First-principles data

At the r2SCAN+U level, Sr16V12O39 in P1 shows a ratio of bulk to shear moduli (K/G) of 1.66, a vl of 7.12 km/s, a shear-wave speed cs of 4.12 km/s, a Debye velocity of 4.57 km/s, a Debye characteristic temperature of 587 K and a minimum lattice thermal conductivity of 1.6 W/m-K.
At the r²SCAN level, KHo(CO3)2 in C2/c shows a ratio of bulk to shear moduli (K/G) of 2.31, a vl of 4.96 km/s, a shear-wave speed cs of 2.60 km/s, a Debye velocity of 2.91 km/s, a Debye characteristic temperature of 370 K and a minimum lattice thermal conductivity of 1.0 W/m-K.
At the r²SCAN level, tetragonal HfTi4Zn in P4/mmm, no. 123 (remark: metallic, and in good metals electrons carry most of the heat) shows a ratio of bulk to shear moduli (K/G) of 2.44, a vl of 5.07 km/s, a shear-wave speed cs of 2.61 km/s, a Debye velocity of 2.92 km/s, a Debye characteristic temperature of 335 K and a minimum lattice thermal conductivity of 0.85 W/m-K.
According to r²SCAN, rhombohedral Sc8GeP3Se4 in R-3m, no. 166 (remark: metallic, and in good metals electrons carry most of the heat) has a ratio of bulk to shear moduli (K/G) of 1.46, a vl of 6.29 km/s, a shear-wave speed cs of 3.76 km/s, a Debye velocity of 4.17 km/s, a Debye characteristic temperature of 458 K and a minimum lattice thermal conductivity of 1.0 W/m-K.
According to r²SCAN, CeNiP in P63/mmc (remark: metallic, and in good metals electrons carry most of the heat) has a ratio of bulk to shear moduli (K/G) of 1.68, a vl of 5.21 km/s, a shear-wave speed cs of 3.00 km/s, a Debye velocity of 3.33 km/s, a Debye characteristic temperature of 378 K and a minimum lattice thermal conductivity of 0.91 W/m-K.
According to r²SCAN, rhombohedral Pd2Se3 in R-3c, no. 167 (remark: metallic, and in good metals electrons carry most of the heat) has a ratio of bulk to shear moduli (K/G) of 4.04, a vl of 4.28 km/s, a shear-wave speed cs of 1.85 km/s, a Debye velocity of 2.09 km/s, a Debye characteristic temperature of 227 K and a minimum lattice thermal conductivity of 0.59 W/m-K.
According to r²SCAN, hexagonal Hf4In3 in P6/mmm, no. 191 (remark: metallic, and in good metals electrons carry most of the heat) has a ratio of bulk to shear moduli (K/G) of 1.41, a vl of 4.33 km/s, a shear-wave speed cs of 2.61 km/s, a Debye velocity of 2.89 km/s, a Debye characteristic temperature of 309 K and a minimum lattice thermal conductivity of 0.69 W/m-K.
At the r²SCAN level, K2NiF4-type Rb2ZnF4 shows a ratio of bulk to shear moduli (K/G) of 2.36, a vl of 4.04 km/s, a shear-wave speed cs of 2.10 km/s, a Debye velocity of 2.35 km/s, a Debye characteristic temperature of 274 K and a minimum lattice thermal conductivity of 0.70 W/m-K.